formula & space group & system & theory & remark & surface energy relative to the bulk and H2 molecules [J/m²] \\
\hline
ordered Sn0.5Ge0.5 & F-43m & (110) slab, H-passivated thin film, t = 8.8 Å & DFT-PBE & - & 0.392 \\
4H-silicon carbide & - & (10-10) slab, H-passivated thin film, t = 10.7 Å & PET-OMat-S (machine-learned potential) & - & -0.170 \\
SnSi2Ge3 & Pmn2_1 & (100) slab, H-passivated thin film, t = 6.2 Å & SevenNet-l3i5 (machine-learned potential) & - & 0.417 \\
diamond cubic Si & Fd-3m & (110) surface, 17.4 Å film, hydrogen-capped & DFT-r2SCAN & doubtful: it includes the strain energy of another functional's geometry & 0.151 \\
wurtzite Si0.5Ge0.5 & - & (11-20) slab, H-passivated thin film, t = 9.9 Å & DFT-PBE & - & 0.241 \\
germanium & - & (001) slab, H-passivated thin film, t = 21.3 Å & PET-MAD-S 1.6 (machine-learned potential) & - & 0.724 \\
zincblende tin carbide & - & (110) slab, H-passivated thin film, t = 5.4 Å & SevenNet-l3i5+D3(BJ) (machine-learned potential) & - & 0.062 \\
diamond (carbon) & - & (111) slab, H-passivated thin film, t = 12.3 Å & PET-OMat-S (machine-learned potential) & - & -0.997 \\